Computed values

formula; space group; case; theory; calculated E_gap [eV]; experimental value
thallium bismuth sulfide; R-3m; at 1.5 GPa; HSE06@PBE; 0.74; TlBiS2 (R-3m) at ambient pressure: band gap 0.4 eV